Computed values

A neutral lead-site vacancy (6-fold site) in Pb₃ZrTi₂O₉ in Pm (30-atom cell, from the pure elements) was studied in PET-OMAD-S (machine-learned potential), where its defect formation enthalpy ΔHf equals 3.9 eV.
Within r2SCAN, a neutral nitrogen-site vacancy (next to 1 Hf, 3 Nb and 2 Ta) in HfTaNb₄N₆ in Pm (24-atom cell, from the pure elements) is found to have a defect formation enthalpy ΔHf of 3.0 eV.
Within PBE, a neutral Sn vacancy (site 1 of 2) in Sn4Ge2HfSiO16 in Fmmm (24-atom cell, from the pure elements) (remark: doubtful) is found to have a defect formation enthalpy ΔHf of 10.6 eV.
A neutral hydrogen interstitial in fcc Au (27-atom cell, from the pure elements) was studied in PBE (remark: doubtful: it includes the strain energy of another functional's geometry), where its defect formation enthalpy ΔHf equals 0.9 eV.